At the r2SCAN+rVV10 shifted to the HSE06 gap level, Sr3SnSe4 in No. 25 shows a long-wavelength limit of the optical refractive index n_∞ of 2.75, an ion-clamped dielectric constant of 7.59, a real part of the complex refractive index at 589 nm of 3.05, a birefringence in the long-wavelength limit of 0.372, an optical birefringence at 589 nm of 0.467 and a direct absorption onset at α = 1 μm⁻¹ of 1.11 eV.
At the r2SCAN+SOC level, K6O2BrCl in No. 65 shows an energy separation of the spin-split valence bands of 0.00 meV, a linear-in-k valence-band spin-splitting parameter of 0.00 eV Å, a conduction-band spin splitting of 0.00 meV and a spin-splitting coefficient α_CB of 0.00 eV Å.
According to r²SCAN, Y4Ga2O9 in No. 14 has a hydrostatic pressure coefficient of the energy gap of 28.1 meV/GPa, a calculated V(dE_g/dV) of -3.46 eV, a calculated change in the smallest direct energy gap per unit volumetric strain of -3.46 eV and a bulk modulus (K) of 123 GPa.
According to r²SCAN, SrMg2Ge in No. 129 has an absolute value of the nuclear quadrupole coupling constant of germanium of 33.7 MHz and a highest zero-field quadrupole resonance frequency of the Ge nuclei of 5.62 MHz.
According to HSE06, Cs2KReO4 in No. 82 has a calculated smallest direct band-gap energy E_g,dir of 3.16 eV, a calculated energy gap including spin-orbit interaction of 2.92 eV and a calculated direct band gap with SOC of 3.16 eV.
At the r²SCAN level, CaZn2Ga3 in No. 191 shows an E_f of -0.24 eV atom⁻¹.
At the r²SCAN level, Ba3Pd6In5 in No. 71 shows a 5p-projected electron count per Ba site in the occupied bands of 5.9, an occupied Ba 5p band center relative to the Fermi level of -13.73 eV, a 4d-projected electron count per Pd site in the occupied bands of 9.4, an occupied Pd 4d band center relative to the Fermi level of -2.84 eV, a 5s-projected electron count per In site in the occupied bands of 1.4 and an occupied In 5s band center relative to the Fermi level of -5.48 eV.
According to r2SCAN shifted to the HSE06 gap, Pr2CuO4 in No. 64 has an index of refraction along a at a wavelength of 589 nm of 2.31, a n (E ∥ b, λ = 589 nm) of 2.08 and a n (E ∥ c, λ = 589 nm) of 2.37.
At the r²SCAN level, Sc7Zr5 in No. 8 shows a 3d-projected electron count per Sc site in the occupied bands of 1.8, an occupied Sc 3d band center relative to the Fermi level of -0.99 eV, a 4d-projected electron count per Zr site in the occupied bands of 3.3 and an occupied Zr 4d band center relative to the Fermi level of -1.19 eV.
According to r2SCAN+U, Ba7Fe5Ge2O20 in No. 166 has a nearest-neighbour Ge–O distance of 1.72 angstrom, a nearest-neighbour Fe–O distance of 1.86 angstrom and a nearest-neighbour Ba–O distance of 2.53 angstrom.
At the r²SCAN level, La2MgNi4Ge3 in No. 115 shows an ε_1 at 633 nm of -1.0 and an ε_2 at 633 nm of 16.
According to r²SCAN, La3Co2In3 in C2/m has an elastic stiffness constant C11 of 99.5 GPa, an elastic stiffness constant C12 of 53.9 GPa, an elastic stiffness constant C13 of 19.6 GPa, an elastic stiffness constant C22 of 120 GPa, an elastic stiffness constant C23 of 45.5 GPa and an elastic stiffness constant C33 of 129 GPa.
At the r²SCAN level, TlUTeO6 in No. 74 shows an atomic volume of 17.4 Å3/atom.
According to r²SCAN, ScTiSnN in P-3m1 has a nearest-neighbour Ti–N distance of 2.12 angstrom, a nearest-neighbour Sc–N distance of 2.21 angstrom and a nearest-neighbour Ti–Sn distance of 2.96 angstrom.
At the r2SCAN+U level, CeMn2SnO6 in R3 shows an atomic volume of 12.8 Å3/atom.
At the r²SCAN level, Sc5CoIn4 in No. 123 shows a wavelength of the dip in R(λ) of 630 nm and a reflectance at the dip of 45 %.
At the r²SCAN level, Ag2ScZr2S6 in No. 162 shows a ρλ product along the least favorable axis of 54.6 ×10⁻¹⁶ Ω m².
According to r2SCAN+U, BaNdCo2O5 in No. 123 has a nearest-neighbour Co–O distance of 1.96 angstrom, a nearest-neighbour Nd–O distance of 2.47 angstrom and a nearest-neighbour Ba–O distance of 2.78 angstrom.
At the HSE06 level, Tl3MnIn3Cl8 in No. 166 shows a maximum absolute local magnetic moment on Mn (atomic-sphere integration) of 4.53 μB.
At the r²SCAN level, YScZn4 in No. 216 shows a plasma energy of 4.16 eV, a square root of the mean-square Fermi velocity of 4.25 ×10⁵ m/s and a resistivity–mean free path product (ρλ) of 13.0 ×10⁻¹⁶ Ω m².
According to r2SCAN+U, BaLaFeTiO6 in F-43m has an average Bader volume of Ba of 19.8 Å3, an average Bader volume of La of 18.6 Å3, an average Bader volume of Fe of 7.2 Å3, an average Bader volume of Ti of 6.6 Å3 and an average Bader volume of O of 12.1 Å3.
At the r²SCAN level, SrRhSbO6 in No. 149 shows a mean Rh spin magnetic moment including the spin polarization it induces of 2 μB.
At the r²SCAN level, HfS in I41md shows a 5d-projected electron count per Hf site in the occupied bands of 3.2, a 3p-projected electron count per S site in the occupied bands of 4.4 and an occupied S 3p band center relative to the valence band maximum of -6.03 eV.
According to r2SCAN+U, BaGdNiFeO5 in No. 99 has an average Bader volume of Ba of 21.7 Å3, an average Bader volume of Gd of 13.9 Å3, an average Bader volume of Ni of 9.4 Å3, an average Bader volume of Fe of 8.7 Å3 and an average Bader volume of O of 12.6 Å3.